{"formula": "antimony replacing silicon at site 4 (surrounded by 2 Ti and 2 Si) in atomic plane 1 of sample 8 of an amorphous Ti₀.₅₀Si₀.₅₀ contact on silicon", "xc": "a tunnelling model on r2SCAN (VASP, relaxed, spin orbit: False)", "log10 of the contact resistivity in Ω cm²": -9.34}
{"formula": "sulfur replacing silicon at site 2 (surrounded by 2 Ti and 3 Si) in atomic plane 1 of sample 6 of an amorphous Ti₀.₅₀Si₀.₅₀ contact on silicon", "xc": "a tunnelling model on r2SCAN (VASP, relaxed)", "log10 of the contact resistivity in Ω cm²": -9.34}
{"formula": "wide sample 10 of the Si/amorphous Ti₀.₅₀Si₀.₅₀ junction with Si replaced by Sn at site 10 of the film (coordination shell of 4 Ti and 3 Si)", "xc": "a tunnelling model on HSE06 with spin–orbit coupling", "log10 of the contact resistivity in Ω cm²": -9.00}
{"formula": "Al for Si in the film (site 7, with 5 Ti, 2 Ge and 1 Si as neighbours) at a contact of amorphous Ti0.50(Si,Ge)0.50 on Si0.5Ge0.5, sample 3", "xc": "a tunnelling model on r2SCAN (our DFT code, unrelaxed, k points: 4)", "log10 of the contact resistivity in Ω cm²": -9.07}
{"formula": "C_Si in the film at the a-Ti₀.₅₀Si₀.₅₀/Si interface (sample 7, site 11, neighbors: 7 Ti, 2 Si)", "xc": "a tunnelling model on r2SCAN (VASP, relaxed)", "log10 of the contact resistivity in Ω cm²": -9.12}
{"formula": "substitutional gallium dopant at the a-Ti₀.₅₀(Si,Ge)0.50-on-Si₀.₅Ge₀.₅ contact (wide sample 1, atomic layer 3, Si site 1, neighbouring atoms: 2 Ge and 2 Si)", "xc": "a tunnelling model on HSE06 with spin–orbit coupling", "log10 of the contact resistivity in Ω cm²": -9.19}
{"formula": "In for Si in plane 2 (site 4, with 4 Si as neighbours) at a contact of amorphous Ti0.50Si0.50 on Si, sample 24", "xc": "a tunnelling model on HSE06 with spin–orbit coupling", "log10 of the contact resistivity in Ω cm²": -9.12}
{"formula": "As_Si defect coordinated to 1 Ge and 3 Si at site 2 in plane 4 of Si₀.₅Ge₀.₅/a-Ti₀.₅₀(Si,Ge)0.50 junction sample 9", "xc": "a tunnelling model on r2SCAN (VASP, relaxed, k points: 4)", "log10 of the contact resistivity in Ω cm²": -9.48}
{"formula": "As in a void on the film side of the a-Ti₀.₅₀Si₀.₅₀/Si interface (sample 6, site 3, coordinated by 2 Ti and 6 Si)", "xc": "a tunnelling model on HSE06 (our DFT code, unrelaxed)", "log10 of the contact resistivity in Ω cm²": -9.26}
{"formula": "Al substituting for Si in plane 5 (site 3, 4 Si neighbors) at the a-Ti₀.₅₀Si₀.₅₀/Si interface, wide sample 3", "xc": "a tunnelling model on HSE06 (VASP, unrelaxed)", "log10 of the contact resistivity in Ω cm²": -8.79}
{"formula": "Se_Si defect coordinated to 2 Ge and 2 Si at site 1 in plane 5 of Si₀.₅Ge₀.₅/a-Ti₀.₅₀(Si,Ge)0.50 junction sample 2", "xc": "a tunnelling model on r2SCAN (VASP, relaxed)", "log10 of the contact resistivity in Ω cm²": -9.50}
{"formula": "phosphorus dopant occupying silicon site 16 (surrounded by 3 Ti, 1 Ge and 4 Si) in the film of an a-Ti₀.₅₀(Si,Ge)0.50-on-Si₀.₅Ge₀.₅ contact (wide sample 10)", "xc": "a tunnelling model on r2SCAN (VASP, relaxed)", "log10 of the contact resistivity in Ω cm²": -8.92}